Computed values

- V3WB8 in P6/mmm: MACE-MPA-0 (machine-learned potential) bulk modulus B0 324 GPa
- Rh3Ga2Al2 in R-3m, Pb_{Al}, 1 out of 8: r2SCAN+SOC (remark: doubtful: it includes the strain energy of another functional's geometry) energy of substitution 2.74 eV
- LaIr4B4 in P4_2/n, (001) surface, 7.9 Å thin film: rev-vdW-DF2 work function 4.57 eV
- V3C2 in R-3c: PET-OMat-S (machine-learned potential) bulk modulus B0 249 GPa
- Hf4C2AsSe in P-6m2, (11-20) surface, 8.5 Å thin film: PBEsol work function 3.81 eV
- La4IrSe2S in P2/m, S_{Se}^{×} (site 2 of 2), 32 atoms/cell: r2SCAN density of electronic states g(E) within roughly 0.4 eV on either side of the Fermi level 0.651 states/eV per atom
- In2Ga2AlN5 in C2, (100) surface, 7.4 Å thin film: PET-OMat-S (machine-learned potential) surface formation energy 2.16 J/m²
- Hf2Zr2S5Te3, As_{S} (site 3 of 5) in a sheet, 1 out of 15: r2SCAN (remark: doubtful) energy of substitution 2.30 eV
- WPtAu in P4/nmm, (001) surface, 12.3 Å film: HSE06 calculated bandgap 0.00 eV
- TiW2Mn in P4/nmm, (100) surface, 4.3 Å film: r2SCAN (remark: doubtful) magnetic moment per atom 0.65 μB per atom
- IrPt2 in P-3m1, (10-10) surface, 16.7 Å thin film: PET-OMAD-S (machine-learned potential) surface formation energy 2.14 J/m²
- BaNiGe2 in R-3m, (11-20) surface, 8.1 Å thin film: r2SCAN work function 3.05 eV
- Hf3ZrNb2N6 in P-6m2, Va_{Hf}^{×} (site 2 of 2), 48 atoms/cell: r2SCAN density of electronic states g(E) within roughly 0.4 eV on either side of the Fermi level 0.332 states/eV per atom
- SnPt3S8, Va_{S}^{×} (site 2 of 4) in a sheet, 36-atom host supercell, chemical potentials taken from the elemental phases: r2SCAN+SOC (remark: doubtful: it includes the strain energy of another functional's geometry) defect formation enthalpy ΔHf 2.15 eV
- Y5Ag in P4/mmm: r2SCAN lattice parameter a 3.573 Å, c-axis length 14.26 Å, mass density 5.039 g/cm³, avg. NN distance rNN 3.353 Å, minimum interatomic distance 3.133 Å
- Sr2IrPt3Ge4 in P-4m2, neutral Sr interstitial, 30-atom cell: HSE12s density of electronic states g(E) within roughly 0.4 eV on either side of the Fermi level 0.297 states/eV per atom